Q: What does r2SCAN+rVV10 give for acetylacetone (enol) adsorbed on GaN(0001), with H on three in four of the top Ga atoms (coverage 0.95 per nm², intact) (remark: the slab has an unscreened polarization field; at best metastable, as a reacted form is lower in r2SCAN+rVV10; a bond of the surface opens)?
A: The length of the shortest adsorbate-to-surface O-Ga bond is 1.98 angstrom, the maximum adsorption-induced C–O bond length change is 0.029 angstrom, the maximum adsorption-induced O–H bond length change is -0.023 angstrom and the largest change in C-C bond length on adsorption is -0.016 angstrom.